First-principles data

* TaWAu (No. 129), (100) face, thickness t = 6.6 Å: HSE06 computed band gap 0.00 eV
* BaPtTe (No. 194), (11$\bar{2}$0) face, thickness t = 9.2 Å: HSE12 computed smallest direct gap 0.493 eV
* theta-TaN (No. 187): v2-sregTM density of states within about 0.4 eV of the Fermi level 0.043 states/eV per atom
* BaZnP$_{2}$O$_{7}$ (No. 2), Lu on the Ba site, sublattice concentration 1/4: HISS computed widest gap near the Fermi level 4.191 eV, computed gap between filled and empty levels 2.174 eV, net spin moment of the cell 1 μB, largest spin moment on one atom 0.105 μB
* tetragonal NbFePd₁₄ (P4/mmm), neutral missing palladium atom (site 3 of 5), 32-atom host supercell: r2SCAN+rVV10 density of states within about 0.4 eV of the Fermi level 0.921 states/eV per atom, spin polarisation near the Fermi level -14.57 %, largest spin moment on one atom 3.600 μB
* YFeIrSi$_{2}$ (No. 119), (100) face, thickness t = 8.0 Å: r2SCAN work function 4.30 eV
* AgCu$_{2}$Al (No. 59), (100) face, thickness t = 8.6 Å: PBEsol surface energy 1.38 J/m2
* YSbS3 (P21/m): r2SCAN+SOC computed band gap 1.01 eV
* ErH3 (P-3c1), neutral H vacancy (9-fold site), 24-atom cell, Er-rich: PBEsol formation energy -0.61 eV
* Ba$_{2}$Ag$_{3}$ZnAl$_{4}$ (No. 115): HSE06 density of states within about 0.4 eV of the Fermi level 0.529 states/eV per atom
* RuGeSi (No. 129): vdW-DF2 density of states within about 0.2 eV of the Fermi level 0.281 states/eV per atom
* ordered PtSe$_{1.4}$Te$_{0.6}$ (No. 8), nanosheet, 2 layers thick: r2SCAN (remark: doubtful) electron affinity 5.14 eV